Ba2Hf7S16 in R-3 was studied in SevenNet-l3i5+D3(BJ) (machine-learned potential), where its average volume per atom equals 22.2 Å³/atom.

CsKMgSe2 in P-4m2 (on the lattice of CsKMgTe2) was studied in GW (G0W0 from LDA), where its computed electronic band gap equals 1.87 eV.

Within DFT (PBE), CoNiSi4 in P4/mmm (+1.5% biaxial strain in the (001) plane, other dimensions held) is found to have a nearest-neighbor distance averaged over all atoms of 2.351 Å, a d_min(Co–first shell) of 2.347 Å and a longest center-to-vertex distance in the Co coordination polyhedron of 2.347 Å.

CHf2N3Ti6 in C2/m was studied in r2SCAN meta-GGA, where its d_min(Ti–first shell) equals 2.091 Å and its longest center-to-vertex distance in the Ti coordination polyhedron equals 2.164 Å.

Within r2SCAN meta-GGA, In2ScAlO6 in I4/m (at 4 GPa) is found to have a conduction-band effective mass of 0.22 mₑ.

Within PBE0, InO3Sc in R3c (-3% biaxial strain in the (0001) plane) is found to have a computed electronic band gap of 5.11 eV.

Within DFT-LDA, CuAl in Fd-3m is found to have a lowest zone-centre optic mode frequency (negative when imaginary) of 136.7 1/cm.

Within DFT-LDA, ordered Ge0.5Sn0.5S1.5Se0.5 in P3m1 (-4.5% biaxial strain in the (0001) plane, other dimensions held) is found to have a ΔE vs. the undeformed cell of 52.01 meV atom⁻¹ and an average in-plane normal stress (+ tensile, − compressive) of -9.636 GPa.